Simulation summary

r2SCAN predicts that Sn2Rh2Ba [No. 139] has a plasma frequency ω_p of 3.5 eV, an rms Fermi velocity of 0.59 ×10⁶ m/s, an electron–phonon coupling-weighted log-average phonon energy ħω_log of 9.3 meV, a root-mean-square phonon energy ħω_2 weighted by electron–phonon coupling of 12 meV, an Eliashberg function moment 2∫ω α²F(ω) dω of 37 meV² and an energy below which phonons contribute 50% of the EPC constant λ of 8.4 meV. r2SCAN gives ZrHf2N [No. 65] a plasma frequency ω_p of 3.7 eV, an rms Fermi velocity of 0.49 ×10⁶ m/s, an electron–phonon coupling-weighted log-average phonon energy ħω_log of 21 meV, a root-mean-square phonon energy ħω_2 weighted by electron–phonon coupling of 30 meV, an Eliashberg function moment 2∫ω α²F(ω) dω of 270 meV² and an energy below which phonons contribute 50% of the EPC constant λ of 19 meV. PBEsol+SOC gives IrMg3 [No. 185] a plasma frequency along the a axis of 4.2 eV and a plasma frequency ω_p along c of 3.9 eV. r2SCAN predicts that Al4CoSc2Ge2 [No. 139] has a plasma frequency ω_p of 3.0 eV, an rms Fermi velocity of 0.52 ×10⁶ m/s, an electron–phonon coupling-weighted log-average phonon energy ħω_log of 23 meV, a root-mean-square phonon energy ħω_2 weighted by electron–phonon coupling of 25 meV, an Eliashberg function moment 2∫ω α²F(ω) dω of 110 meV² and an energy below which phonons contribute 50% of the EPC constant λ of 24 meV. r2SCAN predicts that SrRh2As2 [I4/mmm] has a plasma frequency ω_p of 4.2 eV, an rms Fermi velocity of 0.47 ×10⁶ m/s, an electron–phonon coupling-weighted log-average phonon energy ħω_log of 10 meV, a root-mean-square phonon energy ħω_2 weighted by electron–phonon coupling of 14 meV, an Eliashberg function moment 2∫ω α²F(ω) dω of 140 meV² and an energy below which phonons contribute 50% of the EPC constant λ of 10 meV. r2SCAN gives CdNi4Er [No. 216] a plasma frequency ω_p of 3.7 eV, an rms Fermi velocity of 0.35 ×10⁶ m/s, an electron–phonon coupling-weighted log-average phonon energy ħω_log of 18 meV, a root-mean-square phonon energy ħω_2 weighted by electron–phonon coupling of 20 meV, an Eliashberg function moment 2∫ω α²F(ω) dω of 56 meV² and an energy below which phonons contribute 50% of the EPC constant λ of 18 meV. r2SCAN gives Sc3Ge2 [No. 127] a plasma frequency along the a axis of 3.5 eV and a plasma frequency ω_p along c of 1.8 eV. r2SCAN predicts that SrRh4As12 [Im-3] has a plasma frequency ω_p of 2.2 eV, an rms Fermi velocity of 0.26 ×10⁶ m/s, a DOS at E_F summed over both spin channels of 0.52 per eV per atom, an EPC constant λ of 0.69, a transport EPC parameter of 0.65 and an energy below which phonons contribute 50% of the transport coupling constant λ_tr of 18 meV. PBEsol+SOC gives Cu2Pt3Ba [No. 191] a plasma frequency ω_p of 3.0 eV, an rms Fermi velocity of 0.36 ×10⁶ m/s, an electron–phonon coupling-weighted log-average phonon energy ħω_log of 11 meV, a root-mean-square phonon energy ħω_2 weighted by electron–phonon coupling of 13 meV, an Eliashberg function moment 2∫ω α²F(ω) dω of 39 meV² and an energy below which phonons contribute 50% of the EPC constant λ of 11 meV. PBEsol+SOC predicts that tantalum(II) oxide [No. 221] has a plasma frequency ω_p of 5.3 eV, an rms Fermi velocity of 0.65 ×10⁶ m/s, an electron–phonon coupling-weighted log-average phonon energy ħω_log of 22 meV, a root-mean-square phonon energy ħω_2 weighted by electron–phonon coupling of 30 meV, an Eliashberg function moment 2∫ω α²F(ω) dω of 430 meV² and an energy below which phonons contribute 50% of the EPC constant λ of 18 meV. r2SCAN predicts that Pd9ZrLa2 [No. 123] has a plasma frequency ω_p of 3.9 eV, an rms Fermi velocity of 0.65 ×10⁶ m/s, an electron–phonon coupling-weighted log-average phonon energy ħω_log of 13 meV, a root-mean-square phonon energy ħω_2 weighted by electron–phonon coupling of 15 meV, an Eliashberg function moment 2∫ω α²F(ω) dω of 30 meV² and an energy below which phonons contribute 50% of the EPC constant λ of 14 meV. PBEsol predicts that VYB4 [No. 55] has a plasma frequency along the a axis of 1.4 eV, a plasma energy ħω_p in the b direction of 1.6 eV and a plasma frequency ω_p along c of 2.2 eV.